Computed values

| Formula | System | Method | Remark | Result |
|---|---|---|---|---|
| amorphous HfO$_2$ surface with an OH density of 6.7 nm⁻² | reaction Si(nPr)Cl3 → Si(nPr)Cl2* + Cl* (Si(nPr)Cl3 = trichloro(propyl)silane), surface cell area 1.19 nm² | ωB97M-V//r2SCAN+rVV10 | r2SCAN+rVV10 missed its lab check on barriers; a lower path may exist; includes a rearrangement of the surface; one patch of a glass that a learned potential made; other bonds change too | activation barrier relative to the adsorbed state 0.55 eV |
| pristine NiAl(110) | reaction Hf(OtBu)4 → Hf(OtBu)3* + OtBu* (Hf(OtBu)4 = tetrakis(tert-butoxo)hafnium), surface cell area 0.92 nm² | RPBE//r2SCAN+rVV10 | r2SCAN+rVV10 missed its lab check on barriers; crowded by its periodic images; the saddle may be that of another motion | activation barrier relative to the adsorbed state 1.16 eV; E$_{TS}$ relative to the separated reactants 3.70 eV |